First-principles data

zircon-type hafnium silicate, hydrogen-phosphorus pair (H_i–P_Si), charge -1, spin 1/2, about C1 symmetry, nucleus: O with 1 Si at 1.63 Å and 2 Hf at 2.12 to 2.27 Å, 3.17 Å from the atom with the most spin
functional: PBEsol on HSE06 geometries
remark: this charge is never the stable one
isotropic ¹⁷O hyperfine constant A_iso: -19.7 MHz
axial component of the ¹⁷O hyperfine tensor, (A∥ − A_iso)/2: -3.00 MHz
Voronoi atomic spin population ρ: 0.030 electrons

corundum-type gallium oxide, interstitial magnesium (Mg_i), charge +2, no free-carrier scattering, 1e20 defects/cm³, 300 K, relaxation-time approximation
functional: HSE06 (partly with r2SCAN force constants) + T-matrix and Boltzmann transport
remark: the same calculation in r2SCAN missed its lab check on dopants that give free carriers; the defect's scattering is probably a little low
upper cutoff frequency for 50% of the cumulative phonon thermal conductivity: 2.3 THz
phonon MFP Λ at κ_cum/κ_L = 50%: 55 nm

hexagonal lanthanum oxide (space group P-3m1, #164), antimony substitutional on lanthanum (Sb_La), net spin 0 μB at charge 0 and 1 μB at charge -1
functional: r²SCAN
remark: one charge is never the lowest (negative U); from an extrapolated curve; such values missed their lab check
E(q = -1, R_eq of q = 0) − E(q = -1, R_eq of q = -1): 1.54 eV
Huang–Rhys factor S for relaxation in charge state -1 from the geometry of charge state 0: 74

GeSe2 glass, reaction Se-Se + H2 → Se-H + H-Se of one molecule with one Se-Se bond, at one 2.34 Å bond picked as typical, with the attacked Se bonded to 1 Se and 1 Ge, and the leaving Se to 1 Se and 1 Ge at an angle of 102° to the bond, with the molecule beside it, before it reacts
functional: r2SCAN+rVV10
remark: a learned potential made the glass
internuclear distance r(Se–Se), attacked atom to leaving atom: 2.35 Å
distance between the attacked Se and the attacking H of the molecule: 2.77 Å
d(H_attacking–H_transferred): 0.75 Å
separation between the departing selenium and the hydrogen being transferred: 3.45 Å